DFT results

At the DFT (r2SCAN) level, trigonal MnMgTeO₆ (P312) (at 2 GPa) (remark: not the ground state) shows a hole conductivity effective mass (directional harmonic mean) of 2.746 m_e and a largest local magnetic moment (spin contribution) of 2.785 μB.

According to DFT (r2SCAN), cubic CaNaP (F4̄3m) (remark: doubtful) has a hole conductivity effective mass (directional harmonic mean) of 3.313 m_e.

At the r2SCAN+D3(BJ) level, monoclinic C₁₀H₂I₂O₂S₂ (P2₁/c) (at 6 GPa) shows a hole conductivity effective mass (directional harmonic mean) of 2.401 m_e.

According to HSE06+D3, C8H12S4 (P-1) (at 1.5 GPa) (remark: doubtful) has a hole conductivity effective mass (directional harmonic mean) of 1.957 m_e.

At the optB88-vdW level, C6H12N2S4Sn (C2/c) (remark: doubtful) shows a hole conductivity effective mass (directional harmonic mean) of 4.396 m_e.

At the DFT (LDA) level, rhombohedral Tl₂CaSe₂O₈ (R3̄m) (remark: doubtful) shows a hole conductivity effective mass (directional harmonic mean) of 1.970 m_e.

At the DFT-PBEsol level, orthorhombic cesium lead iodide (CsPbI₃) (Cmcm) (remark: doubtful) shows a hole conductivity effective mass (directional harmonic mean) of 0.495 m_e.

According to mTASK, orthorhombic thorium oxyfluoride (ThOF₂) (Pmmn) has a hole conductivity effective mass (directional harmonic mean) of 1.013 m_e.

According to AM05, monoclinic Y₂C₃N₆ (C2/m) (remark: doubtful) has a hole conductivity effective mass (directional harmonic mean) of 1.512 m_e.

According to PBEsol+U, trigonal Zn₂BeSeTe₂ (P3m1) has a hole conductivity effective mass (directional harmonic mean) of 0.244 m_e.

According to DFT-PBEsol, beta-beryllium oxide (-1% uniaxial strain along [100]) has a hole conductivity effective mass (directional harmonic mean) of 1.206 m_e, a total energy per atom referenced to zero strain of 0.674 meV per atom and a uniaxial stress (+ tensile, − compressive) of -2.605 GPa.

According to TM, orthorhombic AlAuO₂ (Pna2₁) has a hole conductivity effective mass (directional harmonic mean) of 1.799 m_e.

At the hybrid DFT (HSE06) level, monoclinic AuCuSr₂O₄ (C2/m) (remark: doubtful: two programs disagree under PBEsol) shows a hole conductivity effective mass (directional harmonic mean) of 1.146 m_e.

According to DFT (r2SCAN), tetragonal MoRb₂OCl₅ (I4mm) (+2% biaxial strain in the (110) plane) (remark: doubtful) has a hole conductivity effective mass (directional harmonic mean) of 2.345 m_e.

At the r2SCAN+D3(BJ) level, C6H6Br2N2O (P-1) (remark: doubtful) shows a hole conductivity effective mass (directional harmonic mean) of 3.849 m_e.

At the r2SCAN+D3(BJ) level, orthorhombic C₁₃H₆F₃I₂N (P2₁2₁2₁) (at 4 GPa) (remark: doubtful: the cell isn't fully relaxed) shows a hole conductivity effective mass (directional harmonic mean) of 1.228 m_e.

At the DFT-PBEsol level, rhombohedral ErCsO₂ (R3̄m) (remark: doubtful) shows a hole conductivity effective mass (directional harmonic mean) of 3.010 m_e.

According to rev-vdW-DF2, orthorhombic AsNS₂Cl₆ (Immm) (on the lattice of SbNS2Cl6) has a hole conductivity effective mass (directional harmonic mean) of 1.424 m_e.

According to DFT (r2SCAN), monoclinic Au₂NaK₃Sb₂ (Pm) has a hole conductivity effective mass (directional harmonic mean) of 1.002 m_e.

At the r2SCAN+D3(BJ) level, trigonal calcium astatide (CaAt₂) (P3̄m1) (+1% biaxial strain in the (0001) plane) shows a hole conductivity effective mass (directional harmonic mean) of 0.550 m_e, a total energy per atom referenced to zero strain of 0.825 meV per atom and an average in-plane stress (tensile positive) of 0.317 GPa.

At the LMBJ level, tetragonal Ca₂SbH (P4/nmm) shows a hole conductivity effective mass (directional harmonic mean) of 0.607 m_e.

At the GAM level, orthorhombic selenium dioxide (SeO₂) (Pmc2₁) (-2% biaxial strain in the (010) plane) shows a hole conductivity effective mass (directional harmonic mean) of 1.886 m_e and a 50th-percentile optical transition energy of 6.969 eV.

At the rVV10 level, triclinic C₁₄H₁₂O₈S₄ (P1̄) (at 4.5 GPa) (remark: doubtful) shows a hole conductivity effective mass (directional harmonic mean) of 2.647 m_e.

According to DFT-PBEsol, rhombohedral PbPdF₆ (R3̄m) (remark: doubtful) has a hole conductivity effective mass (directional harmonic mean) of 2.365 m_e.